Simulation summary

TeSeO4 (Ima2) | PBEsol | mean electron effective mass: 0.46 electron masses
Li2ThBi2 (P-3m1), at 1 GPa | TM | mean electron effective mass: 0.31 electron masses
Li2TlICl2 (I-42m) | PBEsol | mean electron effective mass: 0.46 electron masses
RbBrF (I4/mmm) | TPSS | mean electron effective mass: 1.21 electron masses
CdSbTe2Cl (C2/m) | r2SCAN+D3(BJ)-ATM | mean electron effective mass: 0.21 electron masses
PbNi2Br6 (P-31m) | LDA (remark: doubtful: the gap is so narrow that the bands may be inverted) | mean electron effective mass: 1.21 electron masses
BeMg3TeS3 (Amm2) | BEEF-vdW | mean electron effective mass: 0.31 electron masses
NaCaTlSn (F-43m) | r2SCAN (remark: doubtful: the gap is so narrow that the bands may be inverted) | mean electron effective mass: 0.11 electron masses